crystal, space group, theory, formation energy from the elements [eV/atom]
ScTiN2, P4/mmm, r2SCAN, -2.03